First-principles data

Formula; Space group; Method; Remark; Result
orthorhombic CrHfN3Ta; Imm2, no. 44; DFT (PBEsol); -; "density of states within about 0.2 eV of the Fermi energy 0.405 states/eV per atom; spin polarisation of the electronic states near the Fermi level -2.41 %; maximum atom-resolved spin moment 2.051 μ_B"
monoclinic AsIn3PSb; Cm, no. 8; SCAN; doubtful: it includes the strain energy of another functional's geometry; heat of formation -0.25 eV/atom